First-principles data

1. RaSr2MgSi2O8 in P-3m1: r2SCAN formation energy from the elements -3.24 eV per atom